ZrSe2 (P63/mmc), I atom occupying a Se lattice site (ISe) (site 2 of 2), 1/24 substitution | rVV10 | substitution energy -0.3 eV
ordered Ba0.5Sr0.5Au2 (P6/mmm) | PET-OMat-S (machine-learned potential) | formation energy -0.8 eV per atom
YbGa (110) (Pm-3m), 7.5 Å thick film | PBEsol (remark: doubtful: two programs disagree under PBEsol) | density of states within about 0.2 eV of the Fermi level 0.643 states/eV per atom
LuCuZnAs2 (11-20) (P3m1), 6.0 Å thick film | PBEsol | electron affinity 4.1 eV
Zr2V3Ru (10-10) (P63/mmc), 13.6 Å thick film | SG4 | computed band gap 0.0 eV
Ru5Rh (P-6m2) | HSE06 | density of states within about 0.4 eV of the Fermi level 0.694 states/eV per atom
Ag2ZnCl4 (I-4) | GW (G₀W₀@r²SCAN) | computed widest gap near the Fermi level 4.204 eV | computed gap between filled and empty levels 4.204 eV
TaWMoSe6 (Cm), neutral Mo-on-Se antisite (site 3 of 6), 27-atom cell, from the pure elements | rVV10 | formation energy 3.9 eV
IrWO5 (Amm2), neutral O monovacancy (VO) (next to 1 Ir and 1 W), calculated in a cell of 28 atoms | PBEsol | density of states within about 0.4 eV of the Fermi level 0.314 states/eV per atom
Y8Pt3PSe4 (R-3m), neutral Y vacancy (next to 3 Pt and 3 Se), 32-atom cell, from the pure elements | PBEsol | formation energy 2.7 eV
Zr3C2O (C2/m), F atom occupying an O lattice site (FO), 1/6 substitution | r²SCAN+rVV10 | substitution energy 1.3 eV
HfZr4C4N (001) (I4/mmm), 11.6 Å thick film | PBEsol | density of states within about 0.2 eV of the Fermi level 0.189 states/eV per atom
Ga2GeO5 (010) (Cmcm), 9.8 Å thick film | HISS | electron affinity 4.7 eV
LiMgBN2 (100) (I-4m2), 11.3 Å thick film | r2SCAN | ionization potential 5.0 eV
Ag2CuPS4 (I-4), As atom occupying a P lattice site (AsP), 1/4 substitution | PET-MAD-S 1.6 (machine-learned potential) | substitution energy 0.9 eV
Ir, substitutional Re (ReIr), 3.7% Re doping | PBEsol (remark: doubtful) | density of states within about 0.4 eV of the Fermi level 0.798 states/eV per atom
WTiO4 (Pmc21) | r2SCAN | lattice constant a 3.900 Å | lattice constant b 9.112 Å | lattice constant c 5.526 Å | density 5.001 g/cm³ | mean distance to the nearest neighbour 1.856 Å | shortest distance between two atoms 1.770 Å
Rh6In3B2Sn2 (P-62m), neutral Rh vacancy, 26-atom cell | HISS | density of states within about 0.4 eV of the Fermi level 0.278 states/eV per atom
monoclinic V6C5 (C2/m), neutral C monovacancy (v_{C}) (site 1 of 3), calculated in a cell of 33 atoms | HSE06 | density of states within about 0.4 eV of the Fermi level 0.335 states/eV per atom
Cr2Pd9Sb (P4/mmm), neutral antisite Sb on the Pd sublattice (SbPd) (site 1 of 4), calculated in a cell of 24 atoms | HSE06 | density of states within about 0.4 eV of the Fermi level 0.460 states/eV per atom | spin polarisation near the Fermi level 22.10 % | largest spin moment on one atom 3.639 μB
Y5Ta2O12 (C2/m) | r2SCAN | mean distance from Ta to its 6 nearest neighbours 2.019 Å
cubic perovskite BaNbO3 (Pm-3m), Gd atom occupying a Ba lattice site (GdBa), 1/8 substitution | PET-OMat-S (machine-learned potential) | substitution energy 1.1 eV
Ni3AgIn2 (P-6m2), neutral Ni vacancy, 36-atom cell, from the pure elements | r2SCAN | formation energy 0.9 eV
Fr8HfZrTe8 (Amm2) | PET-MAD-S 1.6 (machine-learned potential) | transverse speed of sound in a polycrystal 0.723 km/s | elastic Debye temperature 64.61 K
ScAg2Zn (110) (P4mm), 9.4 Å thick film | r²SCAN+D3(BJ) | surface energy 1.3 J/m²
ScRu2RhGa4 (R-3m), Ge atom occupying a Ga lattice site (GeGa) (next to 6 Ga, 3 Rh, 4 Ru and 1 Sc), 1/16 substitution | PBEsol | density of states within about 0.4 eV of the Fermi level 0.333 states/eV per atom
Ca2La3Ir2 (110) (C2/m), 3.7 Å thick film | vdW-DF2 | work function 1.9 eV
chalcopyrite CuGaSe2, Ni atom occupying a Ga lattice site (NiGa), 1/10 substitution | PBE0 (remark: doubtful) | computed widest gap near the Fermi level 0.812 eV | computed gap between filled and empty levels 0.812 eV [measured: undoped CuGaSe2 (I-42d): band gap 1.6 eV]
ZrPtIn (F-43m), neutral In monovacancy (VIn), vs. pure elements, 24 atoms/cell | PBEsol | formation energy 2.7 eV
ordered NiSe1.5S0.5, neutral antisite Ni on the Se sublattice (NiSe) (site 3 of 3) in a sheet, vs. pure elements, 36 atoms/cell | rMS-RPBEl (remark: doubtful: it includes the strain energy of another functional's geometry) | formation energy 1.6 eV
ZrTa2SiC4 (P3m1), Y atom occupying a Zr lattice site (YZr), 1/4 substitution | optB88-vdW (remark: doubtful: it includes the strain energy of another functional's geometry) | substitution energy 0.7 eV
Li2Sn2Se3 (P-1), Ga atom occupying a Sn lattice site (GaSn), 1/10 substitution | MS-B86bl (remark: doubtful: it includes the strain energy of another functional's geometry) | substitution energy 0.7 eV